{"compound": "isolated H2S molecule on unsupported graphene with a V6 pore (one hexagon removed) lined by 6 O atoms in place of C", "system": "translocation transition state", "method": "r2SCAN+rVV10", "distance between the center of mass and the sheet midplane [Å]": 0.05, "lateral dist. from CoM to defect center [Å]": 0.16, "acute angle between the line from the molecule's S to the mean of its H and the sheet's normal [degrees]": 78, "atoms-in-molecules (AIM) net charge of the molecule [e]": 0.01, "minimum molecule–sheet distance d(H_mol–O_sheet) [Å]": 1.77, "minimum molecule–sheet distance d(S_mol–O_sheet) [Å]": 2.68}
{"compound": "one H2O molecule on free-standing monolayer h-BN with a divacancy", "system": "dissociated and chemisorbed", "method": "r2SCAN+rVV10", "remark": "bonds of the sheet break open; one such state, which may not be the lowest", "distance between the center of mass and the sheet midplane [Å]": 0.00, "lateral dist. from CoM to defect center [Å]": 0.62, "Bader charge of the molecule's atoms together [e]": -0.65, "minimum molecule–sheet distance d(O_mol–B_sheet) [Å]": 1.39, "minimum molecule–sheet distance d(H_mol–N_sheet) [Å]": 1.01, "longest O-H distance between the molecule's formerly bonded atoms [Å]": 2.034}